Simulation summary

* reaction Ti(cyclo[CCHCHCHCHCH])(C6H6)* → Ti(C6H6)* + cyclo[CCHCHCHCHCH]* on Si-terminated C54-TiSi2(111): optB88-vdW//rev-vdW-DF2 (remark: this method puts whole depositions too far uphill) reaction energy E_rxn, non-interacting separate adsorbates -0.93 eV
* decomposition of the AlH adsorbate to Al and H adatoms on copper (111): r2SCAN+rVV10//rev-vdW-DF2 (remark: this method puts whole depositions too far uphill) reaction energy E_rxn, non-interacting separate adsorbates 0.21 eV